Simulation summary

Within SevenNet-0 (machine-learned potential), RuNi in C2/m is found to have a V/N of 12.4 Å^3/atom.
Within PBE, a Nb-for-W substitution (Nb(W)) in a sheet of Cu2WP2Cl2 (sublattice concentration 1/4) is found to have a total spin magnetic moment of the cell of 1 μ_B and a largest local magnetic moment (spin contribution) of 0.387 μ_B.
A neutral N vacancy defect (Vac(N)) (site 1 of 8) in ordered Ge0.5Si2.5N4 in #6 (28-atom simulation cell, with respect to the elemental phases) was studied in PBEsol (remark: doubtful: it includes the strain energy of another functional's geometry), where its energy of formation equals 5.55 eV.
strontium sulfite (SrSO3) in #11 was studied in PBE0, where its computed width of the largest electronic gap close to EF equals 6.709 eV and its computed energy separation between the highest filled and lowest empty states equals 6.709 eV.